Calculated properties

Crystal  Symmetry  System  Theory  Remark  Result
Mg2CdI6  C2/m  -  r²SCAN+D3(BJ)  -  lowest optical phonon at the zone centre (negative if imaginary) 37.39 cm⁻¹
Sn2V2CGe3  Pmm2  lattice fixed to that of Sn2Si2CGe3  GGA-PBEsol  without LO-TO splitting  top optical phonon 529 cm-1